CoNiB (Fdd2, no. 43), (010) surface, 6.9 Å thick film by r2SCAN => density of states N(E) averaged over approximately EF ± 0.2 eV 0.882 states/eV per atom